crystal, space group, case, theory, remark, result
TaV2Rh3Ni6, C2/m, -, DFT-HSE06, -, formation energy -0.31 eV/atom
monoclinic Ba₂N₂At, C2/c, "(0 1 0) face, film thickness 8.8 Å", DFT-PBEsol, -, conduction band minimum below the vacuum level 2.05 eV
monoclinic Sn₂Pb₅Se₂Te₅, Cm, "lithium-on-lead substitution (site 2 of 5), sublattice concentration 1/15", BEEF-vdW, -, calculated largest eigenvalue gap in the neighborhood of the Fermi level 0.609 eV; calculated energy gap between occupied and unoccupied states 0.000 eV
Rh6Bi3Te8Se, P1, close pair, DFT-HSE06, doubtful: it includes the strain energy of another functional's geometry, pair binding energy (negative = bound) 0.044 eV